{"compound": "AsO10V3 (001)", "space_group": "P-4m2, no. 115", "system": "terminated by 5 O over V, from the bulk band edges", "method": "r2SCAN+rVV10", "ionisation energy [eV]": 7.94}
{"compound": "CsLaO8S2 (10-2)", "space_group": "P21/c, no. 14", "system": "terminated by 2 O over O, from the bulk band edges", "method": "DFT (r2SCAN)", "ionisation energy [eV]": 7.88}
{"compound": "CoCs2F6K (101)", "space_group": "Immm, no. 71", "system": "terminated by half a layer of K over Cs, from the bulk band edges", "method": "r2SCAN+U", "ionisation energy [eV]": 5.40}
{"compound": "Ag2FeSe4Sn (110)", "space_group": "Pmn21, no. 31", "system": "terminated by Sn over Se, from the bulk band edges", "method": "r2SCAN+rVV10", "ionisation energy [eV]": 5.41}
{"compound": "AsPSnZn (001)", "space_group": "I212121, no. 24", "system": "terminated by half a layer of As over Sn, from the bulk band edges", "method": "hybrid DFT (HSE06)", "ionisation energy [eV]": 5.34}
{"compound": "BaMg2Sb2 (10-10)", "space_group": "P-3m1, no. 164", "system": "terminated by half a layer of Ba over MgSb, from the bulk band edges", "method": "r2SCAN+rVV10", "ionisation energy [eV]": 3.09}
{"compound": "F2FeN (40-1)", "space_group": "C2/m, no. 12", "system": "terminated by F over Fe, from the bulk band edges", "method": "r2SCAN+U+rVV10", "ionisation energy [eV]": 5.95}
{"compound": "Cd2CuGaTe4 (101)", "space_group": "I-42m, no. 121", "system": "terminated by half a layer of Cu over Te, from the bulk band edges", "method": "hybrid DFT (HSE06)", "ionisation energy [eV]": 5.34}
{"compound": "MgHgSe2", "space_group": "P3m1", "system": "(10-10) surface, ending in MgSe over HgSe, from the bulk band edges", "method": "r2SCAN+rVV10", "ionisation energy [eV]": 5.68}
{"compound": "Ni2O8Te3 (001)", "space_group": "C2/c, no. 15", "system": "terminated by O over Te, from the bulk band edges", "method": "r2SCAN+U", "ionisation energy [eV]": 5.85}
{"compound": "GaS9Y5 (001)", "space_group": "P-1, no. 2", "system": "terminated by S over S and Y, from the bulk band edges", "method": "r2SCAN+rVV10", "ionisation energy [eV]": 6.00}
{"compound": "AsCd2P3Si2 (001)", "space_group": "C2, no. 5", "system": "terminated by half a layer of As over Cd, from the bulk band edges", "method": "hybrid DFT (HSE06)", "ionisation energy [eV]": 5.12}
{"compound": "Mg3O6W (21-34)", "space_group": "R-3, no. 148", "system": "terminated by MgO over MgO2 and MgW2O5, from the bulk band edges", "method": "hybrid DFT (HSE06)", "ionisation energy [eV]": 7.82}
{"compound": "Ge2La6S14Zn (11-20)", "space_group": "P3, no. 143", "system": "terminated by La over LaS, from the bulk band edges", "method": "hybrid DFT (HSE06)", "ionisation energy [eV]": 4.83}
{"compound": "AgF4Na (100)", "space_group": "I4/mcm, no. 140", "system": "terminated by 2 F over NaAg, from the bulk band edges", "method": "hybrid DFT (HSE06)", "ionisation energy [eV]": 10.28}
{"compound": "Hg3S4Tl2 (100)", "space_group": "C2/c, no. 15", "system": "terminated by TlS over S, from the bulk band edges", "method": "hybrid DFT (HSE06)", "ionisation energy [eV]": 5.79}